Calculated properties

We ran r2SCAN on the (010) ordered Ga₀.₂₅Al₀.₇₅N surface (space group Pm) (terminated by GaAlN₂ over Al₂N₂, from the bulk band edges) and found that its E_vac − E_CBM is 2.11 eV.
When F_S in NaS₂ (space group I4̄2d) (site 16e at 0.03 0.25 0.3, in the growth that favours it most) is calculated with r2SCAN with HSE06 band edges (remark: further charges may be stable), the defect formation energy with EF halfway between the VBM and CBM is 0.88 eV.
We ran r2SCAN+rVV10 with HSE06 band edges on N_Se in Ba₂YAlSe₅ (space group P1̄) (site 2i at 0.21 0.41 0.93) (remark: further charges may be stable) and found that its (+1/−1) thermodynamic transition level above the valence band edge is 0.70 eV and its (+1/−1) thermodynamic transition level below the conduction band edge is 1.83 eV.
We ran r2SCAN+U on the (112) CoCrO₄ surface (space group Cmcm) (terminated by O over O) and found that its specific surface energy is 0.54 J/m2.
When Pt_Ge in zinc blende Ge₀.₅Si₀.₅ is calculated with r2SCAN with HSE06 band edges, the PL FWHM (300 K, hole capture, initial charge -1) is 0.20 eV.
We ran r2SCAN on the (0001) ScFe₆Ge₆ surface (space group P6/mmm) (terminated by a half layer of Ge over Ge) and found that its E_vac − EF is 5.11 eV.
We ran r2SCAN+rVV10 on the (100) C₈H₁₀Cl₂MnN₄O₂ surface (space group C2/c) (terminated by H over C) and found that its vertical relaxation of surface hydrogen (negative towards the centre of the slab) is -0.12 Å.
When the (010) ordered Hg₀.₇₅Cd₀.₂₅Se surface (space group Pmn2₁) (terminated by HgCdSe₂ over Hg₂Se₂) is calculated with r2SCAN+rVV10, the isotropic surface stress f (tensile positive) is 0.3 N/m.